Calculated properties

When thermal ALD cycle WCl$_6$/purge/O$_2$/purge/NH$_3$/purge for W growth on W(110) (doses: 10 Pa for 2 s then 100 Pa for 10 s then 100 Pa for 10 s, with 5 s purges) is calculated with a mean-field microkinetic model on rev-vdW-DF2 (worse than guessing on published processes) (remark: this model missed its lab check; saturation is unsure, as dense layers rebuild the surface; no growth of W, with solid W17O47 favoured; that may be false, as this functional puts deposition too far uphill), the net W GPC at 100 °C is 0.00 atoms/nm², the net W GPC at 200 °C is 0.00 atoms/nm², the net W GPC at 300 °C is 0.00 atoms/nm² and the net W GPC at 400 °C is 0.00 atoms/nm².